Computed values

Within harmonic transition-state theory on optB88-vdW//rev-vdW-DF2, AlF₃* → AlF₂* + F* on Ru(0001) (remark: the same calculation in rev-vdW-DF2 missed its lab check on barriers) is found to have a log₁₀ of the forward rate constant k_f (s⁻¹) at 200 °C of 2.6, a log₁₀ of the forward rate constant k_f (s⁻¹) at 300 °C of 4.5, a log₁₀ of the forward rate constant k_f (s⁻¹) at 400 °C of 5.8, a log₁₀(k_−1/s⁻¹), reverse step, per site with θ = 1 for each reacting adsorbate, T = 300 °C of 11.7 and a log10 of the fraction of gas-phase collisions with the surface that lead to reaction at 300 °C of 0.0.
Within harmonic transition-state theory on r2SCAN+rVV10//rev-vdW-DF2, CC(O)CCO(a) → 2 CCO(a) over Mo(321) (remark: the same calculation in rev-vdW-DF2 missed its lab check on barriers) is found to have a log₁₀ of the forward rate constant k_f (s⁻¹) at 200 °C of 2.1, a log₁₀ of the forward rate constant k_f (s⁻¹) at 300 °C of 4.2, a log₁₀ of the forward rate constant k_f (s⁻¹) at 400 °C of 5.7 and a log₁₀(k_−1/s⁻¹), reverse step, per site with θ = 1 for each reacting adsorbate, T = 300 °C of -1.1.